Simulation summary

crystal, case, method, remark, result
reaction iPr-dad* → CH3CH(CH2)NCHCHNCH(CH3)CH3* + H* on Al-terminated NiAl(100), "iPr-dad: 1,4-diisopropyl-1,4-diazabutadiene", harmonic transition-state theory on RPBE//rev-vdW-DF2, -, "log₁₀ of the forward rate constant kf (s⁻¹) at 200 °C -0.6; log₁₀ of the forward rate constant kf (s⁻¹) at 300 °C 1.7; log₁₀ of the forward rate constant kf (s⁻¹) at 400 °C 3.4; log10 of the reverse rate constant in s⁻¹ at 300 °C, per site at unit coverages -3.3; base-10 logarithm of the reactive sticking coefficient at 300 °C -0.3"
reaction HI* → H* + I* on Rh(111) precovered with 1.3 hfac per nm², "1.57 nm² cell, hfac: hexafluoroacetylacetonate", harmonic transition-state theory on optB88-vdW//rev-vdW-DF2, the same calculation in rev-vdW-DF2 missed its lab check on clean surfaces' barriers; the saddle is mainly another motion than the bond's breaking, "log₁₀ of the forward rate constant kf (s⁻¹) at 200 °C 12.0; log₁₀ of the forward rate constant kf (s⁻¹) at 300 °C 12.2; log₁₀ of the forward rate constant kf (s⁻¹) at 400 °C 12.3; log10 of the reverse rate constant in s⁻¹ at 300 °C, per site at unit coverages -2.4"
dissociation step *Ru(CH3)(CO)2 → *Ru(CO)2 + *CH3 on the (0001) facet of Ru, -, harmonic transition-state theory on r²SCAN+rVV10//rev-vdW-DF2, the same calculation in rev-vdW-DF2 missed its lab check on barriers; a ligand is bound by another atom than usual, "log₁₀ of the forward rate constant kf (s⁻¹) at 200 °C 8.9; log₁₀ of the forward rate constant kf (s⁻¹) at 300 °C 9.4; log₁₀ of the forward rate constant kf (s⁻¹) at 400 °C 9.7; log10 of the reverse rate constant in s⁻¹ at 300 °C, per site at unit coverages 5.9"
elementary step CHCHCCH(O)CH2CH2CC* + * → CCHCCH(O)CH2CH2CC* + H* on Ir(100), -, harmonic transition-state theory on r²SCAN+rVV10//rev-vdW-DF2, the same calculation in rev-vdW-DF2 missed its lab check on barriers, "log₁₀ of the forward rate constant kf (s⁻¹) at 200 °C 3.9; log₁₀ of the forward rate constant kf (s⁻¹) at 300 °C 5.6; log₁₀ of the forward rate constant kf (s⁻¹) at 400 °C 6.8; log10 of the reverse rate constant in s⁻¹ at 300 °C, per site at unit coverages 6.1"
HCOOH(a) → HCO(a) + OH(a) on Mo(321) precovered with 1.2 × 10¹⁴ C6H6/cm², surface cell area 1.67 nm², harmonic transition-state theory on r²SCAN+rVV10//rev-vdW-DF2, the same calculation in rev-vdW-DF2 missed its lab check on clean surfaces' barriers, "log₁₀ of the forward rate constant kf (s⁻¹) at 200 °C 10.3; log₁₀ of the forward rate constant kf (s⁻¹) at 300 °C 10.8; log₁₀ of the forward rate constant kf (s⁻¹) at 400 °C 11.1; log10 of the reverse rate constant in s⁻¹ at 300 °C, per site at unit coverages -5.9"
CH3CH(CH3)NCCH3* dissociation to CH3CH(CH2)NCCH3* + H* on the CoSi2(110) surface exposing both Co and Si, -, harmonic transition-state theory on r²SCAN+rVV10//rev-vdW-DF2, the same calculation in rev-vdW-DF2 missed its lab check on barriers, "log₁₀ of the forward rate constant kf (s⁻¹) at 200 °C 5.2; log₁₀ of the forward rate constant kf (s⁻¹) at 300 °C 6.5; log₁₀ of the forward rate constant kf (s⁻¹) at 400 °C 7.5; log10 of the reverse rate constant in s⁻¹ at 300 °C, per site at unit coverages 7.1"
the reaction Al(N(CH3)2)3* + RuCl4* → Al(N(CH3)2)3Cl* + RuCl3* on Al/Ru-terminated RuAl(110), -, harmonic transition-state theory on r²SCAN+rVV10//rev-vdW-DF2, the same calculation in rev-vdW-DF2 missed its lab check on barriers; the slab's lower magnetic state isn't used; further bonds break past the saddle, "log10 of the forward reaction rate per site in s⁻¹ at unit coverages and 200 °C 0.5; log10 of the forward reaction rate per site in s⁻¹ at unit coverages and 300 °C 2.9; log10 of the forward reaction rate per site in s⁻¹ at unit coverages and 400 °C 4.5; log10 of the reverse rate constant in s⁻¹ at 300 °C, per site at unit coverages 8.5"
dissociation of AlH(CH3)2* into Al(CH3)2* and H* on the Al-terminated θ-CuAl2(001) surface precovered with 9.6 Cl atoms/nm², surface cell area 1.46 nm², harmonic transition-state theory on r²SCAN+rVV10//rev-vdW-DF2, "the same calculation in rev-vdW-DF2 missed its lab check on clean surfaces' barriers; the surface itself rearranges; the layer rearranges into a higher form than its reference, and a lower one may exist; the layer has a lower arrangement that the search missed; may include a further rebuilding of the surface", log₁₀ of the forward rate constant kf (s⁻¹) at 200 °C 9.7; log₁₀ of the forward rate constant kf (s⁻¹) at 300 °C 10.1; log₁₀ of the forward rate constant kf (s⁻¹) at 400 °C 10.5
the reaction CO* → C* + O* on Al/Co-terminated CoAl(110) precovered with 6.6 AlCl per nm², 0.91 nm² cell, harmonic transition-state theory on rev-vdW-DF2, this method missed its lab check on clean surfaces' barriers, "log₁₀ of the forward rate constant kf (s⁻¹) at 200 °C -10.0; log₁₀ of the forward rate constant kf (s⁻¹) at 300 °C -6.2; log₁₀ of the forward rate constant kf (s⁻¹) at 400 °C -3.5; log10 of the reverse rate constant in s⁻¹ at 300 °C, per site at unit coverages -0.5"
reaction NH3* + O* → NH2* + OH* on Al-terminated Ni2Al3(10-11), -, harmonic transition-state theory on rev-vdW-DF2, this method missed its lab check on barriers, "log10 of the forward reaction rate per site in s⁻¹ at unit coverages and 200 °C 8.9; log10 of the forward reaction rate per site in s⁻¹ at unit coverages and 300 °C 9.4; log10 of the forward reaction rate per site in s⁻¹ at unit coverages and 400 °C 9.8; log10 of the reverse rate constant in s⁻¹ at 300 °C, per site at unit coverages 8.6"
"adsorbed CH2NC splitting into adsorbed CH2 and CN on the η2-CuAl(001) slab (Al/Cu-terminated, axes b < c < a)", -, harmonic transition-state theory on RPBE//rev-vdW-DF2, -, "log₁₀ of the forward rate constant kf (s⁻¹) at 200 °C 3.8; log₁₀ of the forward rate constant kf (s⁻¹) at 300 °C 5.7; log₁₀ of the forward rate constant kf (s⁻¹) at 400 °C 7.0; log10 of the reverse rate constant in s⁻¹ at 300 °C, per site at unit coverages -3.2"
reaction Al(C2H5)3* + ZrCpCl3* → Al(C2H5)3Cl* + ZrCpCl2* on Al-terminated D023-ZrAl3(110), -, harmonic transition-state theory on rev-vdW-DF2, this method missed its lab check on barriers, "log10 of the forward reaction rate per site in s⁻¹ at unit coverages and 200 °C 4.8; log10 of the forward reaction rate per site in s⁻¹ at unit coverages and 300 °C 6.3; log10 of the forward reaction rate per site in s⁻¹ at unit coverages and 400 °C 7.3; log10 of the reverse rate constant in s⁻¹ at 300 °C, per site at unit coverages 5.0"
the reaction CHCHCH* → C2H2* + CH* on Si/Ti-terminated C54-TiSi2(131) (axes a < b < c), -, harmonic transition-state theory on rev-vdW-DF2, this method missed its lab check on barriers; a much lower path may exist, "log₁₀ of the forward rate constant kf (s⁻¹) at 200 °C 0.6; log₁₀ of the forward rate constant kf (s⁻¹) at 300 °C 2.9; log₁₀ of the forward rate constant kf (s⁻¹) at 400 °C 4.5; log10 of the reverse rate constant in s⁻¹ at 300 °C, per site at unit coverages 2.5"
surface reaction Al(CH3)(ads) + H(ads) → Al(ads) + CH4(ads) on Pt(111), -, harmonic transition-state theory on r²SCAN+rVV10//rev-vdW-DF2, the same calculation in rev-vdW-DF2 missed its lab check on barriers, "log10 of the forward reaction rate per site in s⁻¹ at unit coverages and 200 °C -4.3; log10 of the forward reaction rate per site in s⁻¹ at unit coverages and 300 °C -1.4; log10 of the forward reaction rate per site in s⁻¹ at unit coverages and 400 °C 0.6; log10 of the reverse rate constant in s⁻¹ at 300 °C, per site at unit coverages 5.6"
reaction Ta(cyclo[CCHCHCHCH])(Cp)* → Ta(Cp)* + cyclo[CCHCHCHCH]* on Si-terminated TaSi2(10-12), -, harmonic transition-state theory on optB88-vdW//rev-vdW-DF2, "the same calculation in rev-vdW-DF2 missed its lab check on barriers; an adsorbate's ring lies on the surface, and has nearly left its metal", log₁₀ of the forward rate constant kf (s⁻¹) at 200 °C 4.7; log₁₀ of the forward rate constant kf (s⁻¹) at 300 °C 6.2; log₁₀ of the forward rate constant kf (s⁻¹) at 400 °C 7.3
reaction SiH2C(CH3)(NCH3)2* → Me-amd* + SiH2* on Ni/Si-terminated NiSi(010) (axes b < a < c), "Me-amd: N,N'-dimethylacetamidinate", harmonic transition-state theory on RPBE//rev-vdW-DF2, -, "log₁₀ of the forward rate constant kf (s⁻¹) at 200 °C 10.7; log₁₀ of the forward rate constant kf (s⁻¹) at 300 °C 11.2; log₁₀ of the forward rate constant kf (s⁻¹) at 400 °C 11.5; log10 of the reverse rate constant in s⁻¹ at 300 °C, per site at unit coverages -0.5"